Calculated properties

Hf₆Mn₈Fe₈Si₇ (space group R3m)
functional: PBE
enthalpy of formation: -0.53 eV atom⁻¹

VWO₅ (space group I4mm), at 6 gigapascals
functional: PBE
volumetric change: -4.376 %

LiFeOF₂ (space group C2/c)
functional: r²SCAN
magnetic moment per atom: 0.00 μB/atom

Al3PAs2 (space group P3m1)
functional: PBEsol
C13: 40.78 GPa
C33: 149.1 GPa
C44: 36.44 GPa